Simulation summary

ordered TiGe0.5Si1.5 [No. 20] was studied in r2SCAN, where its net magnetic moment μ equals 0.0 μB per atom.
The (001) surface of Mg4SiS6 [Cc] was studied in r2SCAN, where its surface energy per unit area equals 0.6 J/m².
Within HSE06, NaCu3O2 [No. 72] is found to have a calculated smallest direct band-gap energy Eg,dir of 2.28 eV, a theoretical density of 5.20 g/cc and an E_compound − E_competing phases of 34 meV atom⁻¹.
Within r2SCAN, Ruddlesden-Popper Sr2TiO4 [No. 139] is found to have a net magnetic moment μ of 0.0 μB per atom.
defect chalcopyrite MnGa2S4 (temperature: 300) was studied in Boltzmann equation in the hybrid HSE06 (remark: without scattering by spins), where its average κL at 300 K (HSE06, BTE) equals 11.80 W/(m K), its lowest directional lattice thermal conductivity at 300 K from the Boltzmann transport equation with HSE06 equals 10.31 W/(m K) and its lattice thermal conductivity anisotropy ratio κ_max/κ_min at 300 K (BTE, HSE06) equals 1.43.
Cs3ErTe3 [No. 12] was studied in Boltzmann equation in the hybrid HSE06, where its HSE06-BTE average phonon linewidth normalized by frequency at 300 K equals 8.60 %.
Within r2SCAN, MnFe3 [Pm-3m] is found to have a theoretical density of 7.81 g/cc, an E_compound − E_competing phases of 112 meV atom⁻¹, a cohesive energy of the solid of 4.19 eV per atom and a N(EF) of 0.50 per eV per atom.
SiTeS [No. 57] was studied in r2SCAN, where its theoretical density equals 3.27 g/cc, its E_compound − E_competing phases equals 31 meV atom⁻¹ and its cohesive energy of the solid equals 3.69 eV per atom.
Within r2SCAN, PdP2O6 [No. 53] is found to have a net magnetic moment μ of 0.0 μB per atom.
Within r²SCAN+rVV10, the (001) surface of Mg3CdTe4 [P-4m2] is found to have a surface energy per unit area of 0.5 J/m².
Within r²SCAN+U, double perovskite Ba2MnMoO6 (remark: without scattering by spins) is found to have a lattice thermal conductivity along the a axis at 300 K from the Boltzmann transport equation with r2SCAN+U of 3.60 W/(m K), a lattice thermal conductivity along the b axis at 300 K (BTE, r2SCAN+U) of 3.60 W/(m K), a c-axis lattice thermal conductivity at 300 K from the Boltzmann transport equation with r2SCAN+U of 3.60 W/(m K), a r2SCAN+U Boltzmann-transport lattice thermal conductivity κl along the highest-κ direction at 300 K of 3.60 W/(m K) and an average lattice thermal conductivity of the isotopically pure crystal at 300 K (BTE, r2SCAN+U) of 3.62 W/(m K).
The (111) surface of cubic La2O3 [Ia-3] was studied in r2SCAN, where its VBM depth below vacuum equals 4.9 eV.
Ca3SnF2 [No. 63] was studied in HSE06, where its calculated smallest direct band-gap energy Eg,dir equals 1.46 eV.
Ag2GaAlSe2S2 [No. 5] was studied in r²SCAN's bands fitted to HSE06's (with spin-orbit coupling), where its HSE06+SOC band gap of the bands used equals 2.25 eV.
Within fully quasi-harmonic phonons in HSE06 (with r²SCAN's k-mesh correction), SrNb2O4 [No. 57] is found to have an αV/3 (300 K, full QHA, HSE06) of 6.2 ×10⁻⁶ K⁻¹.
Within Meep, on r²SCAN, Sc2CoGe2 [No. 127] is found to have a WGP extinction ratio at 365 nm of 28.8 dB and a wire grid polarizer transmission (365 nm) of 65 %.
Within r²SCAN, from the optical spectrum, Ti2AlN MAX phase is found to have a Drude plasma energy ħω_p of 3.93 eV.
Within r²SCAN+rVV10, Rb2S3 [No. 36] (remark: without LO-TO splitting) is found to have a highest phonon wavenumber at q = 0 (without LO–TO splitting) of 463 1/cm.
Within r2SCAN, ScNbSb [No. 139] is found to have a net magnetic moment μ of 0.0 μB per atom.
CaZn2Te3 [Cc] was studied in HSE06, where its calculated Eg equals 2.5 eV.
Within r2SCAN, a (0 0 1)-oriented surface of Gd2O2Te [No. 139] (remark: may be polar) is found to have a surface energy per unit area of 1.6 J/m².
Within r²SCAN+rVV10, PbSc2Te4 [I41/amd] is found to have a formation enthalpy of -1.1 eV per atom.
Within HSE06, Cu2MgGeTe4 [I-42m] is found to have a calculated Eg of 0.9 eV.
Within AMSET without the carriers' screening of phonons (r²SCAN's bands fitted to HSE06's, with spin-orbit coupling), Cd4Te3Se [Pmm2] is found to have a μh (AMSET, 600 K) of 17 cm²/Vs, a maximum p-type power factor at 600 K from AMSET of 8.5 μW/(cm K²), a p-type Seebeck coefficient S (10¹⁹ cm⁻³, 600 K, AMSET) of 369 μV/K, a p-type zT_max at 600 K for an assumed κ_lat of 0.37, a hole drift mobility along the second-best axis at T = 600 K from AMSET of 16 cm²/Vs and a polar optical phonon scattering rate of holes in the pure crystal at 600 K of 154.4 per ps.
AsSeS [C2/m] was studied in r²SCAN+rVV10, where its net magnetic moment μ equals 0.0 μB per atom.
Within r²SCAN+rVV10, Hf2Sb3Te [No. 58] is found to have a bulk modulus of 85 GPa.
Zn2CoTeO6 [No. 15] was studied in Boltzmann equation in r²SCAN+U (remark: without scattering by spins), where its lattice thermal conductivity anisotropy κ_max/κ_min at 300 K (r2SCAN+U, BTE) equals 1.62, its smallest principal value of the lattice thermal conductivity tensor at 300 K from the Boltzmann transport equation with r²SCAN+U equals 8.16 W/(m K) and its isotropically averaged lattice contribution to the thermal conductivity at 300 K (DFT+U, r2SCAN functional) equals 11.0 W/(m K).
Ba2Sc2O5 [No. 46] (temperature: 300, carriers: electrons, doping: 19) was studied in r²SCAN's bands with HSE06's correction to the gap (with spin-orbit coupling), where its calculated E_gap with SO coupling equals 4.31 eV.
Bi24Sb2O41 [No. 16] was studied in HSE06, where its calculated E_gap with SO coupling equals 2.37 eV.
rhombohedral CuFeO2 was studied in r²SCAN+U, with PBEsol+U's ε∞, where its frequency of the highest optical mode at the Γ point (LO–TO splitting included) equals 684 1/cm.
Li2Ni2Si [R-3m] was studied in PBEsol, where its theoretical density equals 4.81 g/cc, its E_compound − E_competing phases equals 52 meV atom⁻¹ and its N(EF) equals 0.37 per eV per atom.
Sc2ZrN3 [No. 71] was studied in anisotropic Eliashberg theory in r²SCAN, where its anisotropic Eliashberg Tc (r2SCAN, with any spin-orbit correction) equals 0.5 K.